Calculated properties

With r2SCAN+rVV10, we obtain for tetragonal SrIr$_{2}$Ge$_{2}$ (I4/mmm, no. 139) a ΔH$_{f}$ of -0.72 eV atom⁻¹.